elementary step CHC(O)CO* + * → CHC(C)O* + O* on Ir(100); rev-vdW-DF2 (remark: this method missed its lab check); activation barrier from the adsorbed reactant: 0.83 eV
elementary step CoH* → Co* + H* on Co/Si-terminated CoSi₂(110); r2SCAN+rVV10//rev-vdW-DF2 (remark: the same calculation in rev-vdW-DF2 missed its lab check); activation barrier from the adsorbed reactant: 0.32 eV
the reaction Pt(CH2CHCH2)* → Pt(CH2CCH2)* + H* on Pt(111); r2SCAN+rVV10//rev-vdW-DF2 (remark: the same calculation in rev-vdW-DF2 missed its lab check); activation barrier from the adsorbed reactant: 1.04 eV
H₂* → 2 H* on the (100) facet of RuAl, Al-terminated and precovered with 5.6 I per nm², 1.07 nm² cell; r2SCAN+rVV10//rev-vdW-DF2 (remark: the same calculation in rev-vdW-DF2 missed its lab check on clean surfaces' barriers; a stray imaginary mode, so a lower structure may lie near); activation barrier from the adsorbed reactant: 0.89 eV
reaction CH3* → CH2* + H* on Si-terminated tetragonal MoSi2(112) precovered with 6.5 CH3 per nm², 1.24 nm² cell; rev-vdW-DF2 (remark: this method missed its lab check on clean surfaces' barriers; the surface itself rearranges; the layer rearranges into a higher form than its reference, and a lower one may exist; the layer has a lower arrangement that the search missed; may include a further rebuilding of the surface); activation barrier from the adsorbed reactant: 0.48 eV
reaction NiCp(NO)* → Ni(cyclo[CCHCHCHCH])(NO)* + H* on Ni-terminated δ-Ni2Si(100) (axes b < a < c) precovered with 13.4 Si per nm², 1.05 nm² cell; optB88-vdW//rev-vdW-DF2 (remark: the same calculation in rev-vdW-DF2 missed its lab check on clean surfaces' barriers; an adsorbed state may be short-lived; the surface itself rearranges); activation barrier from the adsorbed reactant: 1.83 eV
reaction Al(CH₃)F₂* → AlF₂* + CH₃* on Al-terminated D0₂₃-ZrAl₃(110); r2SCAN+rVV10//rev-vdW-DF2 (remark: the same calculation in rev-vdW-DF2 missed its lab check; the top lies below the separated reactants or products); activation barrier from the adsorbed reactant: 0.44 eV; energy of the transition state relative to the gas-phase reactant: -1.82 eV
SiH₂Cl₂(ads) → SiHCl₂(ads) + H(ads) on TiSi₂(111) (C54 phase, Si termination, F precoverage 15.4 nm⁻²), 1.36 nm² cell; rev-vdW-DF2 (remark: this method missed its lab check on clean surfaces' barriers; the surface itself rearranges; the layer rearranges into a lower form than its reference; the layer has a lower arrangement that the search missed; counts from the reactant's rearranged layer; may include a further rebuilding of the surface); activation barrier from the adsorbed reactant: 1.46 eV
HCHO* → HCO* + H* on Mo(110) precovered with 1.7 C₆H₆/nm², 1.75 nm² cell; r2SCAN+rVV10//rev-vdW-DF2 (remark: the same calculation in rev-vdW-DF2 missed its lab check on clean surfaces' barriers); activation barrier from the adsorbed reactant: 0.41 eV; reverse activation barrier from the separately adsorbed products: 0.94 eV
reaction iPr-amd* → CH3CH(CH3)NCCH3* + CH3CH(CH3)N* on Al-terminated Ni2Al3(10-11), iPr-amd: N,N'-diisopropylacetamidinate; rev-vdW-DF2 (remark: this method missed its lab check); activation barrier from the adsorbed reactant: 0.56 eV
the reaction HCO* → CH* + O* on Si-terminated Mo5Si3(110); optB88-vdW//rev-vdW-DF2 (remark: the same calculation in rev-vdW-DF2 missed its lab check); activation barrier from the adsorbed reactant: 0.66 eV
CH₂CCHNCH* → CH₂CCHN* + CH* on the Al/Cu-terminated θ-CuAl₂(101) surface; RPBE//rev-vdW-DF2 (remark: the surface itself rearranges); activation barrier from the adsorbed reactant: 1.51 eV
reaction Rh(EtCp)(cod)* → Rh(cyclo[CCH2CH2CHCHCH2CH2CH])(EtCp)* + H* on Rh(211) precovered with 7.3 CO per nm², 1.78 nm² cell, cod: 1,5-cyclooctadiene; optB88-vdW//rev-vdW-DF2 (remark: the same calculation in rev-vdW-DF2 missed its lab check on clean surfaces' barriers); activation barrier from the adsorbed reactant: 0.39 eV; energy of the transition state relative to the gas-phase reactant: -1.70 eV; energy of the transition state less that on the clean surface, both relative to the gas: 0.91 eV
reaction AlH3(N(CH3)3)* → AlH3* + N(CH3)3* on Al/Ni-terminated NiAl(110) precovered with 3.7 (Cp) per nm², 1.64 nm² cell; RPBE//rev-vdW-DF2 (remark: the layer rearranges into a higher form than its reference, and a lower one may exist; only an estimate, as no saddle converged; the reactant is unbound in this method, so this means little); activation barrier from the adsorbed reactant: 0.24 eV
reaction SiH3N(CH3)2* → SiH2N(CH3)2* + H* on Si-terminated PtSi(011) (axes b < a < c) precovered with 3.8 N(CH3)2 per nm², 1.58 nm² cell; optB88-vdW//rev-vdW-DF2 (remark: the same calculation in rev-vdW-DF2 missed its lab check on clean surfaces' barriers); activation barrier from the adsorbed reactant: 0.38 eV
reaction Ru(EtCp)(dmpd)* → Ru(dmpd)* + (EtCp)* on Ru(10-11), dmpd: 2,4-dimethylpentadienyl; r2SCAN+rVV10//rev-vdW-DF2 (remark: the same calculation in rev-vdW-DF2 missed its lab check; a lower path, on which other bonds change too, may exist; DFT didn't follow the whole path); activation barrier from the adsorbed reactant: 1.46 eV; energy of the transition state relative to the gas-phase reactant: -0.83 eV